First-principles data

formula  case  functional  remark  isotropic ²⁹Si hyperfine coupling a [MHz]  axial ²⁹Si hyperfine coupling b (A∥ = a + 2b) [MHz]
Si  rhodium on a lattice site (Rh_Si), charge 0, spin 1/2, about C3v symmetry, nucleus: Si with 4 Si at 2.35 to 2.36 Å, 5.88 Å from the atom with the most spin, mean of 3 alike  PBEsol on HSE06 geometries  sensitive to the k-mesh; the isotropic part lacks core polarization  -7.90  -1.44